formula; symmetry; theory; result
Ba2CuZn3Sn4; P-4m2; r2SCAN; "imaginary dielectric function ε2 (interband only) at 0.5 eV 80; imaginary dielectric function ε2 (interband only) at 0.75 eV 30; imaginary dielectric function ε2 (interband only) at 1 eV 15; imaginary dielectric function ε2 (interband only) at 1.25 eV 11; imaginary dielectric function ε2 (interband only) at 1.5 eV 13; imaginary dielectric function ε2 (interband only) at 2 eV 19"
CoRuGaGe; F-43m; r2SCAN; "imaginary dielectric function ε2 (interband only) at 0.5 eV 26; imaginary dielectric function ε2 (interband only) at 0.75 eV 23; imaginary dielectric function ε2 (interband only) at 1 eV 26; imaginary dielectric function ε2 (interband only) at 1.25 eV 32; imaginary dielectric function ε2 (interband only) at 1.5 eV 26; imaginary dielectric function ε2 (interband only) at 2 eV 18"
Tb3Au3Ga8; Immm; r2SCAN; "imaginary dielectric function ε2 (interband only) at 0.5 eV 49; imaginary dielectric function ε2 (interband only) at 0.75 eV 46; imaginary dielectric function ε2 (interband only) at 1 eV 42; imaginary dielectric function ε2 (interband only) at 1.25 eV 41; imaginary dielectric function ε2 (interband only) at 1.5 eV 36; imaginary dielectric function ε2 (interband only) at 2 eV 34"
Pd6AuIn2; C2/m; r2SCAN; "imaginary dielectric function ε2 (interband only) at 3 eV 8.4; imaginary dielectric function ε2 (interband only) at 5 eV 5.1"
Pd6GaAl2; P42/mnm; r2SCAN; "imaginary dielectric function ε2 (interband only) at 3 eV 8.8; imaginary dielectric function ε2 (interband only) at 5 eV 5.4"
Ba2Pd3Zn5; Ibam; r2SCAN; "imaginary dielectric function ε2 (interband only) at 0.5 eV 66; imaginary dielectric function ε2 (interband only) at 0.75 eV 43; imaginary dielectric function ε2 (interband only) at 1 eV 32; imaginary dielectric function ε2 (interband only) at 1.25 eV 25; imaginary dielectric function ε2 (interband only) at 1.5 eV 25; imaginary dielectric function ε2 (interband only) at 2 eV 15"
InGa12Al6; R-3m; r2SCAN; "imaginary dielectric function ε2 (interband only) at 3 eV 9.5; imaginary dielectric function ε2 (interband only) at 5 eV 2.3"
YFe; P63/mmc; r2SCAN+rVV10; "imaginary dielectric function ε2 (interband only) at 3 eV 13; imaginary dielectric function ε2 (interband only) at 5 eV 6.1"
CaYRh2As2; P-3m1; r2SCAN; "imaginary dielectric function ε2 (interband only) at 3 eV 7.5; imaginary dielectric function ε2 (interband only) at 5 eV 5.8"
PtIrTe6; R-3; r2SCAN+rVV10; "imaginary dielectric function ε2 (interband only) at 3 eV 19; imaginary dielectric function ε2 (interband only) at 5 eV 6.6"
Mg3Zr2In3; Pmmm; r2SCAN; "imaginary dielectric function ε2 (interband only) at 0.5 eV 12; imaginary dielectric function ε2 (interband only) at 0.75 eV 15; imaginary dielectric function ε2 (interband only) at 1 eV 18; imaginary dielectric function ε2 (interband only) at 1.25 eV 20; imaginary dielectric function ε2 (interband only) at 1.5 eV 22; imaginary dielectric function ε2 (interband only) at 2 eV 22"
AgPdSe4; P2/c; r2SCAN; "imaginary dielectric function ε2 (interband only) at 3 eV 12; imaginary dielectric function ε2 (interband only) at 5 eV 5.3"
Zr2AuIn; P4/mmm; r2SCAN; "imaginary dielectric function ε2 (interband only) at 3 eV 13; imaginary dielectric function ε2 (interband only) at 5 eV 11"
Mg2ZrRh3; P4/mmm; r2SCAN; "imaginary dielectric function ε2 (interband only) at 0.5 eV 60; imaginary dielectric function ε2 (interband only) at 0.75 eV 51; imaginary dielectric function ε2 (interband only) at 1 eV 37; imaginary dielectric function ε2 (interband only) at 1.25 eV 27; imaginary dielectric function ε2 (interband only) at 1.5 eV 22; imaginary dielectric function ε2 (interband only) at 2 eV 16"
SrNbO3; I4/mcm; r2SCAN; "imaginary dielectric function ε2 (interband only) at 0.5 eV 0.90; imaginary dielectric function ε2 (interband only) at 0.75 eV 0.30; imaginary dielectric function ε2 (interband only) at 1 eV 0.20; imaginary dielectric function ε2 (interband only) at 1.25 eV 0.18; imaginary dielectric function ε2 (interband only) at 1.5 eV 0.18; imaginary dielectric function ε2 (interband only) at 2 eV 0.15"
RhPdPt; P3m1; r2SCAN; "imaginary dielectric function ε2 (interband only) at 3 eV 13; imaginary dielectric function ε2 (interband only) at 5 eV 4.2"
ZrAl2B6; P6/mmm; r2SCAN; "imaginary dielectric function ε2 (interband only) at 3 eV 11; imaginary dielectric function ε2 (interband only) at 5 eV 12"
HfRhPdAl; F-43m; r2SCAN; "imaginary dielectric function ε2 (interband only) at 3 eV 12; imaginary dielectric function ε2 (interband only) at 5 eV 13"
L12 Pt3Ga; -; r2SCAN; "imaginary dielectric function ε2 (interband only) at 3 eV 16; imaginary dielectric function ε2 (interband only) at 5 eV 6.2"
Ti4ZnC2; Cmcm; r2SCAN; "imaginary dielectric function ε2 (interband only) at 3 eV 14; imaginary dielectric function ε2 (interband only) at 5 eV 9.4"
Sr2RhPtSn4; Amm2; r2SCAN; "imaginary dielectric function ε2 (interband only) at 3 eV 12; imaginary dielectric function ε2 (interband only) at 5 eV 6.9"
MgAgCd2; Pmmn; r2SCAN; "imaginary dielectric function ε2 (interband only) at 3 eV 7.6; imaginary dielectric function ε2 (interband only) at 5 eV 1.3"
CaMg; Pm-3m; r2SCAN; "imaginary dielectric function ε2 (interband only) at 0.5 eV 4.2; imaginary dielectric function ε2 (interband only) at 0.75 eV 2.1; imaginary dielectric function ε2 (interband only) at 1 eV 9.1; imaginary dielectric function ε2 (interband only) at 1.25 eV 11; imaginary dielectric function ε2 (interband only) at 1.5 eV 8.1; imaginary dielectric function ε2 (interband only) at 2 eV 8.6"
SrZrIr2Al; I-4m2; r2SCAN; "imaginary dielectric function ε2 (interband only) at 3 eV 11; imaginary dielectric function ε2 (interband only) at 5 eV 9.1"